With rVV10, we obtain for ordered GeS1.5Te0.5 (space group #156) an average volume per atom of 22.8 Å^3/atom.

With r2SCAN+D3(BJ), we obtain for BeSe (space group #164) an average volume per atom of 18.3 Å^3/atom.

With HSE, we obtain for ordered Hf0.25Zr0.75P (space group #221) an average volume per atom of 18.1 Å^3/atom.

Calculations on In2SSe2 (space group Imm2) with PBEsol+D4 yield an average volume per atom of 26.5 Å^3/atom.

With rVV10, we obtain for Th3Se3H3IBr2 (space group Cm) an average volume per atom of 25.4 Å^3/atom.

With HSE, we obtain for BaSrAu2Sn (space group C2) an average volume per atom of 29.2 Å^3/atom.

Calculations on GaTaO4 (space group Cmmm) with PET-OMAD-S (machine-learned potential) yield an average volume per atom of 10.9 Å^3/atom.

With r²SCAN, we obtain for NbCoMo4 (space group Cmm2) (remark: doubtful: a missing or small moment may come from starting with too little spin, or none) an average volume per atom of 15.1 Å^3/atom.